At the PBEsol level, Fe3Ni2 (space group Fmmm, orthorhombic) shows a longest center-to-vertex distance in the Fe coordination polyhedron of 3.043 Å.